r2SCAN run on amorphous indium gallium zinc oxide with an atomic ratio of In:Ga:Zn = 5:1:6, O atom (bonded to 2 In and 1 Ga; 2.47 Å from the defect) at an O vacancy with one H 2.5 Å away (charge -1; as H on metal; the missing O was bonded to 3 In; the metals nearest to the vacant site are In at 1.9 Å, In at 2.2 Å, In at 2.4 Å, In at 2.5 Å and Ga at 3.6 Å) (remark: not checked against measurements; a learned potential made the glass; it may ionize in a larger cell; metals trap two of the electrons, and in HSE06 such forms are almost never as stable as charge +1; includes a lasting rearrangement of the glass; without the cell's charged background, about 0.2 eV higher per unit of positive charge; with the core hole its sign may differ) finished: initial-state O 1s binding energy relative to the average for oxygen in the defect-free film = -0.18 eV, initial-state O 1s core-level shift (CLS) from the same atom's binding energy in the pristine structure = 0.08 eV
ωB97X-D3(BJ) run on gas-phase abstraction Pt(CH3)2(cod) + NH2 → Pt(cyclo[CH2CH2CHCHCH2CHCHCH])(CH3)2 + NH3, cod: 1,5-cyclooctadiene finished: reaction entropy change ΔS at 298 K and a pressure of 1 bar = 13.7 J/(mol K), ZPE correction to ΔH_rxn = 2.8 kJ mol⁻¹
r2SCAN run on InAs (F-43m) with Mn replacing 3.12% of the In atoms (5.6×10²⁰ cm⁻³), non-SOC calculation, ordered array of charge-neutral dopants, undoped r2SCAN+rVV10 cell parameters (remark: not checked against measurements) finished: mean energy of the minority-spin Mn d level in the conduction band above the valence band edge = 1.98 eV, minority-spin Mn d resonant band minimum in the conduction band relative to the VBM = 1.73 eV, E_top of the minority-spin Mn d conduction-band level − E_VBM = 2.38 eV, occupancy f of the Mn-d level in the CB (minority spin) = 0.0 %, minority-spin Mn d conduction-band level weight on Mn = 45 %
rev-vdW-DF2 run on the reaction Al(CH3CH(CH2)CH3)3Cl* + NiCl* → Al(CH3CH(CH2)CH3)2Cl* + Ni(CH3CH(CH2)CH3)Cl* on Al-terminated Ni2Al3(10-11) (remark: the saddle is only one stage's, and another may be higher; DFT didn't follow the whole path; the saddle is mainly another motion than the bond's breaking) finished: d_TS(Al-C), breaking bond = 2.00 Å, C-Ni bond length in the transition state (forming bond) = 3.50 Å, rigid-slab imaginary frequency at the first-order saddle point, given as a positive number = 36 cm-1, net Bader charge of the adsorbate at the transition state = -3.06 e, ZPVE correction to the forward barrier height = -0.02 eV
r2SCAN run on amorphous Ga-Zn mixed oxide with a molar Ga-to-Zn ratio of 2:1, Zn atom (bonded to 4 O; 3.49 Å from the defect) at interstitial H (charge -1; as H on metal; nearest metals Zn at 1.7 Å, Zn at 1.7 Å, Ga at 2.5 Å, Ga at 3.1 Å and Ga at 3.3 Å) (remark: not checked against measurements; a learned potential made the glass; usually not the lowest form at this charge; includes a lasting rearrangement of the glass; without the cell's charged background, about 0.2 eV higher per unit of positive charge; with the core hole its sign may differ) finished: initial-state Zn 1s binding energy relative to the average for zinc in the defect-free film = -0.50 eV, initial-state Zn 1s core-level shift (CLS) from the same atom's binding energy in the pristine structure = -0.06 eV
HISS run on a Ga vacancy near the interface of Al2O3 on As-terminated In0.5Ga0.5As(001), 2.4 Å into the In0.5Ga0.5As from interface 2, the lower As-terminated (001) face of In0.5Ga0.5As against Al2O3, at a site bonded to 4 As, Fermi level at the VBM of In0.5Ga0.5As, against α-Ga (remark: one site in one model; not converged with the cell's size; a hybrid's energy for a metal is a doubtful reference; not checked against measurements) finished: E_form(q = -2) = 4.96 eV, E_form(q = -3) = 5.96 eV
CCSD(T)//ωB97X-D3(BJ) run on reaction PtBr2(CO)2(g) + e⁻ → PtBr(CO)2⁺(g) + Br(g) + 2e⁻ (remark: not checked against measurements) finished: E_th (thermochemical, 0 K) = 11.16 eV
PBEsol ΔSCF on r2SCAN+rVV10 geometries run on bare TiN(100), C atom (in C3H7O; bonded to 3 H and C; one of 2 alike) of the adsorbed product of the step Ti(OiPr)4 → Ti(OiPr)3* + OiPr*, coverage 0.86 per nm² (remark: its lab check passed, but had no case like this; not fully relaxed in its magnetic state; the product may have lower forms; a charge-transfer final state, so the main line may lie higher) finished: E_B(C 1s) (E_F = 0, calibrated to one experimental line) = 286.13 eV
rev-vdW-DF2 run on the reaction cyclo[CCHCHCHCHCHCHCH]* → CHCHCHCHCHCCHCH* on Al/Cu-terminated η2-CuAl(001) (axes b < c < a) finished: C···C distance in the TS, breaking bond = 2.17 Å, rigid-slab imaginary frequency at the first-order saddle point, given as a positive number = 328 cm-1, net Bader charge of the adsorbate at the transition state = -2.09 e, ZPVE correction to the forward barrier height = -0.08 eV
r2SCAN+rVV10 run on isolated slab with 8 metal-atom layers built from bulk P42/nmc ZrO2 in the (112) orientation, 1 adsorbed HCl per face per 37 Å² surface unit cell, indices based on a 3.6 × 3.6 × 5.2 Å unit cell (remark: not checked against measurements; the bare film is only metastable; it may have no barrier to the lower form; only metastable) finished: total-energy change on adsorption per HCl added to the pristine slab (negative if stabilizing) = -2.589 eV
HSE06 run on O interstitial near the amorphous HfO2/amorphous InGaZnO4 interface, depth 6.9 Å in a-InGaZnO4 from interface 2, q = 0: 1 In, 1 O and 1 Zn neighbours, q = -2: 1 Ga and 3 Zn neighbours (remark: one site in one model; a metastable level; the glass itself may hold the carrier; includes a wider rearrangement of the stack; this method missed its lab check) finished: 0/-1 CTL referenced to the VBM of amorphous InGaZnO4 = 2.39 eV, conduction band minimum of amorphous InGaZnO4 minus the (0/-1) charge transition level = 0.23 eV, 0/-1 CTL referenced to the VBM of amorphous HfO2 = 1.83 eV, conduction band minimum of amorphous HfO2 minus the (0/-1) charge transition level = 3.72 eV
r2SCAN run on Cr at the Σ5 (210)[001] symmetric tilt grain boundary in fcc Rh, one solute atom per 0.81 nm² (remark: only its sign was checked against measurements; the host has moments that may be an artifact) finished: free-surface minus interface segregation energy per solute atom (Rice-Wang, negative = embrittling), with the most stable site on either fracture surface = -0.11 eV, Δ(2γ_int), solute at its most stable site on either fracture surface = -0.02 J/m2
DD-PBE0 on HSE06 geometries run on HfZrO4 in Pc, F on O's site next to F on O's site, polar orthorhombic phase, Hf and Zr in alternate (001) planes, charge -1, spin 1/2, on the O site with 1 Hf and 2 Zr at a mean 2.11 Å and the O site with 1 Hf and 2 Zr at a mean 2.11 Å, about C1 symmetry, nucleus: Zr with 6 O at 2.09 to 2.55 Å and 1 F at 2.14 Å, 3.31 Å from the atom with the most spin (remark: hardly checked against measurements for such a metal; this charge is never the stable one; much of the isotropic part may be the PAW potential's error; the isotropic part is numerically unsure by about 3 MHz; the orbital term is left out, and may be large; the isotropic part lacks core polarization) finished: a_iso(⁹¹Zr) = -27.6 MHz
HSE06 on r2SCAN geometries run on amorphous Ga-Zn mixed oxide with a molar Ga-to-Zn ratio of 5:1, H atom (neighbours Ga at 1.57 Å (which has 3 O); nearest O at 2.26 and 2.42 Å) at an O vacancy with one H 2.5 Å away (charge 0; as H on metal; the missing O was bonded to 2 Ga and 1 Zn; the metals nearest to the vacant site are Ga at 1.7 Å, Ga at 1.8 Å, Zn at 2.4 Å, Ga at 2.9 Å and Ga at 3.1 Å) (remark: not checked against measurements; a learned potential made the glass; this form is never the stable one in HSE06) finished: ¹H isotropic hyperfine coupling constant = 4.0 MHz, smallest-magnitude principal value of the ¹H hyperfine tensor = 2.0 MHz, intermediate-magnitude principal value of the ¹H hyperfine tensor = 2.5 MHz, ¹H hyperfine interaction along the principal axis of strongest coupling = 7.5 MHz
PBEsol run on Ge(100)-(2×1), with one H on each dimer atom, band of the symmetric N-C stretch of CH3 bonded to N (3 modes per cell) at the reacting site after the step Ge-H* + Hf(NMe2)4 → Ge-Hf(NMe2)3* + HNMe2, 1.3 nm² cell (remark: the product may have lower forms) finished: mean bond length ⟨r⟩ of the stretching bonds = 1.446 Å
rev-vdW-DF2//r2SCAN+rVV10 run on initially bare ZrN(100), after adsorbing 2.4 S per nm², 0.84 nm² cell finished: surface work function = 4.95 eV, ΔWF vs. unmodified surface = 2.23 eV
HSE06 run on O-site N near the boundary between SiO2 and polar-face 4H-SiC, a-SiO2, 0.9 Å from interface 1 with the Si-terminated (0001) face of 4H-SiC, 2-Si-bonded site (remark: one site in one model; one charge is only metastable; its rebonding leaves an atom further out short of a bond; not converged with the cell's size; this method missed its lab check) finished: +2/+1 trap level above the valence band edge of 4H-SiC = -0.31 eV, +2/+1 transition level below the CBM of 4H-SiC = 3.45 eV, +2/+1 CTL referenced to the VBM of amorphous SiO2 = 1.91 eV, conduction band minimum of amorphous SiO2 minus the (+2/+1) charge transition level = 5.56 eV
HSE06 on r2SCAN geometries run on amorphous In-Zn oxide (In:Zn = 5:1), H atom (of a hydroxyl; nearest O at 0.979 and 2.71 Å; its O has In at 2.18 Å (which has 4 O), In at 2.32 Å (6 O), In at 2.32 Å (6 O)) at interstitial H (charge -1; as a hydroxyl; nearest metals In at 2.4 Å, In at 2.7 Å, In at 2.8 Å, In at 2.8 Å and Zn at 3.2 Å) (remark: such values missed their lab check, which had only other elements; a learned potential made the glass; it may ionize in a larger cell; metals trap two of the electrons, and in HSE06 such forms are almost never as stable as charge +1; includes a lasting rearrangement of the glass) finished: NQCC C_Q for ²H = 0.265 MHz, η (EFG) = 0.02
r2SCAN run on amorphous InGaZnO4 of low density (5.24 g/cm³), Ga atom (bonded to 4 O; 3.10 Å from the defect) at an O vacancy with one H 2.5 Å away (charge -1; as H on metal; the missing O was bonded to 1 In and 2 Zn; the metals nearest to the vacant site are Zn at 1.2 Å, In at 1.9 Å, Zn at 2.8 Å, Ga at 3.1 Å and Ga at 3.4 Å) (remark: not checked against measurements; a learned potential made the glass; metals trap two of the electrons, and in HSE06 such forms are almost never as stable as charge +1; without the cell's charged background, about 0.2 eV higher per unit of positive charge; with the core hole its sign may differ) finished: initial-state Ga 1s binding energy relative to the average for gallium in the defect-free film = 0.17 eV, initial-state Ga 1s core-level shift (CLS) from the same atom's binding energy in the pristine structure = 0.07 eV
HSE06 run on α-quartz SiO2 in P3221, Zr-for-Si substitution complexed with a Zr-for-Si substitution, charge +1, spin 1/2, about C1 symmetry, nucleus: Zr with 4 O at 1.91 to 2.10 Å, part of the defect, 2.1 Å from the atom with the most spin (remark: the isotropic part lacks core polarization) finished: axial hyperfine parameter b of ⁹¹Zr (defined by A∥ = a + 2b) = -4.52 MHz
HSE06 run on wurtzite ZnO in P63mc, C on O's site, net spin 0 μB at charge +6 and 1 μB at charge +5, in a metastable form at charge +6 (remark: one charge is never the lowest (negative U); an unsure charge correction; from an extrapolated curve; such values missed their lab check) finished: Franck–Condon shift d_FC in charge state +5, from the geometry of charge state +6 = 1.06 eV
r2SCAN+rVV10 run on amorphous SiBCN with 8% H (modelled as Si28B24N54C8H10), reaction Si-N + HBr → Si-Br + H-N of one molecule with one Si-N bond, at one 1.69 Å bond picked as typical, with the attacked Si bonded to 3 N and 1 C, and the leaving N to 1 H and 2 Si at angles of 110° and 123° to the bond, before the molecule comes (remark: the glass is a bond-switching model) finished: q_Bader(attacked Si) = 3.06 e, atoms-in-molecules (AIM) net charge of the leaving nitrogen = -2.05 e
ωB97M-V/SMD//B3LYP-D4 run on intermediate in the aqueous oxidation of the Si-Si bond of Si(OSiH3)(SiH3)(OH)-SiH3 (a cluster model of silicon with oxygen) by peracetic acid, 3 further explicit waters, etchant at 1 mol/L, multistep oxidation; at this point: adduct finished: intrinsic atomic orbital partial charge on the central silicon atom = 1.11 e, IAO charge q(Si) of the leaving atom = 0.30 e
rev-vdW-DF2 run on SiBr3CH3 adsorbate on the Si-terminated (021) surface of ZrSi2 (axis setting c < a < b) finished: change in zero-point vibrational energy (ZPVE) upon adsorption = 0.01 eV, Bader net charge Q_ads = -0.06 e, work function change upon adsorption at one adsorbate per 0.92 nm² = -0.41 eV, highest-frequency harmonic mode of the adsorbate = 3036 cm-1